Calculated properties

We ran PET-OMat-S (machine-learned potential) on Al$_2$W$_3$Hf$_3$C$_4$ (space group P-3m1) and found that its V/N is 14 Å³ per atom.
We ran r²SCAN on FeCs$_4$O$_3$ (space group P-1) and found that its magnetic moment per atom is 0.5 μB per atom.